[r2SCAN meta-GGA] Ge (Fd-3m) with Sn on 1.56% of the Ge sites (6.8×10²⁰ cm⁻³), periodic array of neutral dopants, at the undoped r2SCAN lattice, no spin-orbit coupling, conduction band edge taken at L (remark: not checked against measurements): shift of the valence band edge on doping (aligned at the host's cores) = 0.021 eV, spectral weight kept by the valence band edge = 99 %, share of the valence band edge on Sn = 2.4 %, shift of the conduction band edge on doping (aligned at the host's cores) = 0.019 eV, spectral weight kept by the conduction band edge = 98 %, share of the conduction band edge on Sn = 1.0 %
[r2SCAN meta-GGA] Sn-doped InGaZnO4 (R3m, 4% of Ga sites, 4.9×10²⁰ cm⁻³), crystalline, separate Ga and Zn layers, periodic dopants (q = 0), undoped r2SCAN cell, w/o SOC (remark: not checked against measurements): shift of the valence band edge on doping (aligned at the host's cores) = -0.012 eV, spectral weight kept by the valence band edge = 97 %, share of the valence band edge on Sn = 0.0 %, shift of the conduction band edge on doping (aligned at the host's cores) = -0.080 eV, spectral weight kept by the conduction band edge = 98 %, share of the conduction band edge on Sn = 2.3 %
[HSE06 on r2SCAN geometries] heavily doped InP (F-43m) with 3.7% substitution of In by Si ([Si] = 7.3×10²⁰ cm⁻³), neutral dopant repeated periodically, cell clamped at the dopant-free r2SCAN+rVV10 lattice, SO coupling ignored (remark: not checked against measurements): shift of the valence band edge on doping (aligned at the host's cores) = -0.060 eV, spectral weight kept by the valence band edge = 96 %, share of the valence band edge on Si = 0.3 %, shift of the conduction band edge on doping (aligned at the host's cores) = -0.261 eV, spectral weight kept by the conduction band edge = 80 %, share of the conduction band edge on Si = 5.8 %
[r2SCAN meta-GGA] gallium-doped germanium (Fd-3m) with a substitutional dopant concentration of 8.1×10²⁰ cm⁻³ (1.85 at.%), neutral dopants in a periodic supercell, undoped r2SCAN lattice parameters, without SOC, CBM taken at L (remark: not checked against measurements): shift of the valence band edge on doping (aligned at the host's cores) = 0.105 eV, spectral weight kept by the valence band edge = 97 %, share of the valence band edge on Ga = 3.1 %, shift of the conduction band edge on doping (aligned at the host's cores) = 0.067 eV, spectral weight kept by the conduction band edge = 98 %, share of the conduction band edge on Ga = 0.9 %
[HSE06 on r2SCAN geometries] heavily doped SiGe (F-43m) with 3.7% substitution of Si by B ([B] = 8.7×10²⁰ cm⁻³), ordered-alloy model without spin-orbit coupling, periodic arrangement of neutral dopant atoms, undoped bulk r2SCAN cell dimensions (remark: not checked against measurements): shift of the valence band edge on doping (aligned at the host's cores) = 0.116 eV, spectral weight kept by the valence band edge = 99 %, share of the valence band edge on B = 2.0 %, shift of the conduction band edge on doping (aligned at the host's cores) = 0.066 eV, spectral weight kept by the conduction band edge = 99 %, share of the conduction band edge on B = 0.8 %
[LAK on r2SCAN geometries] fluorine-doped SnO2 (P42/mnm) with [F_O] = 5.7×10²⁰ cm⁻³ (1.04% of that sublattice), non-SOC calculation, ordered array of neutral impurities, host at its undoped r2SCAN lattice constants (remark: not checked against measurements): shift of the valence band edge on doping (aligned at the host's cores) = -0.018 eV, spectral weight kept by the valence band edge = 97 %, share of the valence band edge on F = 0.0 %, shift of the conduction band edge on doping (aligned at the host's cores) = -0.060 eV, spectral weight kept by the conduction band edge = 99 %, share of the conduction band edge on F = 0.2 %
[LAK on r2SCAN geometries] ZnO (P63mc) with Sb on 6.25% of the Zn sites (2.6×10²¹ cm⁻³), periodic array of neutral dopants, at the undoped r2SCAN lattice, site symmetry 1, no spin-orbit coupling (remark: not checked against measurements; another form is close in energy, and other methods may prefer it): shift of the valence band edge on doping (aligned at the host's cores) = -0.004 eV, spectral weight kept by the valence band edge = 71 %, share of the valence band edge on Sb = 0.8 %, shift of the conduction band edge on doping (aligned at the host's cores) = 0.675 eV, spectral weight kept by the conduction band edge = 67 %, share of the conduction band edge on Sb = 12 %
[LAK on r2SCAN geometries] heavily doped GaAs (F-43m) with 3.7% substitution of As by O ([O] = 8.1×10²⁰ cm⁻³), non-SOC calculation, ordered array of neutral impurities, host at its undoped r2SCAN lattice constants (remark: not checked against measurements): shift of the valence band edge on doping (aligned at the host's cores) = -0.069 eV, spectral weight kept by the valence band edge = 92 %, share of the valence band edge on O = 0.9 %
[LAK on r2SCAN geometries] hexagonal SiC (4H, P6₃mc) with 1.0×10²¹ Te atoms/cm³ occupying 2.08% of the C positions, periodic array of neutral dopants, site beside 4 Si (hexagonal), at the undoped r2SCAN lattice, site symmetry m, no spin-orbit coupling (remark: not checked against measurements; another form is close in energy, and other methods may prefer it): shift of the valence band edge on doping (aligned at the host's cores) = 0.125 eV, spectral weight kept by the valence band edge = 78 %, share of the valence band edge on Te = 12 %
[LAK on r2SCAN geometries] Si3Ge (P-4m2) with Sn on 2.08% of the Ge sites (2.5×10²⁰ cm⁻³), ordered alloy, periodic array of neutral dopants, at the undoped r2SCAN lattice, no spin-orbit coupling (remark: not checked against measurements): shift of the valence band edge on doping (aligned at the host's cores) = 0.012 eV, spectral weight kept by the valence band edge = 99 %, share of the valence band edge on Sn = 1.6 %, shift of the conduction band edge on doping (aligned at the host's cores) = -0.001 eV, spectral weight kept by the conduction band edge = 100 %, share of the conduction band edge on Sn = 1.0 %
[LAK on r2SCAN geometries] InGaZnO4 (space group R3m) doped with 1.4×10²¹ cm⁻³ Lu on 11.1% of the In sites, crystalline, separate Ga and Zn layers, periodic dopants (q = 0), undoped r2SCAN cell, w/o SOC (remark: not checked against measurements): shift of the valence band edge on doping (aligned at the host's cores) = -0.007 eV, spectral weight kept by the valence band edge = 99 %, share of the valence band edge on Lu = 0.1 %, shift of the conduction band edge on doping (aligned at the host's cores) = 0.118 eV, spectral weight kept by the conduction band edge = 98 %, share of the conduction band edge on Lu = 1.3 %
[r2SCAN meta-GGA] Si3Ge (P-4m2) at a substitutional Ga doping level of 1.5×10²¹/cm³ (4.17% of Si positions), ordered alloy, periodic array of neutral dopants, site beside 2 Si and 2 Ge, at the undoped r2SCAN lattice, site symmetry mm2, no spin-orbit coupling (remark: not checked against measurements; another form is close in energy, and other methods may prefer it): shift of the valence band edge on doping (aligned at the host's cores) = 0.202 eV, spectral weight kept by the valence band edge = 94 %, share of the valence band edge on Ga = 6.7 %, shift of the conduction band edge on doping (aligned at the host's cores) = 0.111 eV, spectral weight kept by the conduction band edge = 98 %, share of the conduction band edge on Ga = 2.7 %
[HSE06 on r2SCAN geometries] heavily doped InAs (F-43m) with 3.7% substitution of In by Si ([Si] = 6.6×10²⁰ cm⁻³), neutral dopant repeated periodically, cell clamped at the dopant-free r2SCAN+rVV10 lattice, SO coupling ignored (remark: not checked against measurements): shift of the valence band edge on doping (aligned at the host's cores) = -0.058 eV, spectral weight kept by the valence band edge = 96 %, share of the valence band edge on Si = 0.3 %, shift of the conduction band edge on doping (aligned at the host's cores) = -0.216 eV, spectral weight kept by the conduction band edge = 91 %, share of the conduction band edge on Si = 3.9 %